| formula | space group | case | theory | remark | result |
|---|---|---|---|---|---|
| NaCl-type lanthanum phosphide | - | - | r2SCAN+rVV10 | - | net spin moment 0.00 μB per atom |
| PbNb2O6 | C2/c | - | a search for hops corrected in HSE06 (with a learned potential, which alone relaxed some or all structures) | - | HSE06 migration energy for vacancy-mediated O diffusion along the most favorable pathway 0.59 eV |
| Ti8TaV15O56 | R3 | - | HSE06 | - | calculated band-gap energy (incl. SOC) 3.46 eV |
| Ti$_7$VF$_{24}$ | P$\bar{1}$, No. 2 | - | r2SCAN+U | - | modulus of rigidity 23 GPa; tensile modulus 45 GPa |
| Ti$_3$PtC(010) | Imma, No. 74 | - | r²SCAN | - | γ$_{surf}$ 2.45 J/m2 |
| EuBe$_2$N$_2$ | I4/mcm, No. 140 | - | r2SCAN+rVV10 | - | average volume per atom 11.3 Å^3/atom |
| RbUO$_3$Br | P2$_1$/m, No. 11 | - | r2SCAN+rVV10 | - | modulus of rigidity 18 GPa; tensile modulus 44 GPa |
| Bi$_2$AsS$_2$(10$\bar{1}$) | P$\bar{1}$, No. 2 | atoms: as cut | band alignment in G0W0 (on r2SCAN's bands) | - | quasiparticle ionisation energy (IE) from G_0W_0 5.21 eV; EA (G0W0) 4.21 eV |
| Mg$_{15}$Ga | P$\bar{6}$m2, No. 187 | - | r²SCAN | - | E$_{form}$ -0.01 eV per atom |
| MgCdSe$_2$ | P$\bar{4}$m2, No. 115 | - | r²SCAN | - | modulus of rigidity 16 GPa; tensile modulus 44 GPa |
| Cs$_2$K$_2$TeO$_5$ | P4$_2$/mnm, No. 136 | Si$_{i}$ defect | r²SCAN | - | relaxation volume of one Si interstitial 52.3 Å^3; difference in total cell magnetic moment (with minus without one interstitial Si atom) 0.00 μ_B |
| Ag$_{26}$CrF$_{27}$ | Fm$\bar{3}$m, No. 225 | - | r²SCAN | the magnetic order is undecided | net spin moment 0.06 μB per atom |
| SrNi3 | P63/mmc | - | r²SCAN | the magnetic order is undecided | largest atomic magnetic moment 0.46 μ_B; magnetisation μ$_{0M}$ 0.00 T; abs(P(E$_F$)) 0.00 %; lowest energy among non-FM spin configurations, referenced to FM 0.0 meV per magnetic atom |
| olivine-type CaMgGeO$_4$ | - | - | HSE06 | - | calculated band gap E$_g$ 5.58 eV |
| CuIn$_3$As$_2$Se$_2$ | P$\bar{4}$m2, No. 115 | Al$_{i}$ defect | the study of a defect (r2SCAN+rVV10, against HSE06's band edges) | - | defect formation energy for a midgap Fermi level, minimized over the allowed atomic chemical potentials 2.42 eV; formation energy of the interstitial with the Fermi level at midgap, referenced to the pure element 1.15 eV |
| YAsS(100) | Pnma, No. 62 | - | r2SCAN+rVV10 | - | γ$_{surf}$ 0.74 J/m2 |
| Ti5Os | Cmmm | - | r²SCAN | - | crystal density 7.28 g/cm3; energy above the lowest-energy combination of other phases 30 meV/atom; cohesive energy (E$_{coh}$) 5.52 eV per atom; electronic DOS g(E$_F$) 1.10 per eV per atom |
| Hf4BN2 | R-3m | - | GGA-PBEsol | - | crystal density 13.03 g/cm3; energy above the lowest-energy combination of other phases 99 meV/atom; electronic DOS g(E$_F$) 0.49 per eV per atom |
| PtSnO$_4$ | I4$_1$md, No. 109 | - | r²SCAN | - | modulus of rigidity 86 GPa; tensile modulus 230 GPa |
| clinopyroxene MgFeSi2O6 | No. 15 | - | r²SCAN | - | crystal density 3.77 g/cm3; energy above the lowest-energy combination of other phases 52 meV/atom; cohesive energy (E$_{coh}$) 5.93 eV per atom |
| HgSc16Ge7Se32 | P-43m | - | HSEsol | - | average volume per atom 25.1 Å^3/atom |
| Mn2Fe3Ga3 | Pmmm | - | a learned potential, on slabs that it relaxed and DFT didn't | - | average surface energy of the equilibrium crystal shape from slabs relaxed with a machine-learned potential rather than DFT 1.79 J/m2; relative area of the predominant {hkl} family on the equilibrium crystal shape (ECS), from MLIP-optimized slabs without DFT reoptimization 52 %; Wulff shape flatness (MLIP-relaxed slabs, no DFT relaxation) 1.13; elongation of the Wulff polyhedron based on surface slabs relaxed by a machine-learned force field instead of DFT 1.04; sphericity Ψ of the Wulff construction from slabs optimized with a machine-learned interatomic potential and not with DFT 0.94 |
| Mg2SnGeN4 | Pc | - | HSE06 | - | calculated band gap E$_g$ 3.10 eV |
| PbHf$_{24}$Si$_7$O$_{64}$ | P$\bar{4}$2m, No. 111 | - | r²SCAN | - | crystal density 9.27 g/cm3; energy above the lowest-energy combination of other phases 68 meV/atom; cohesive energy (E$_{coh}$) 7.37 eV per atom |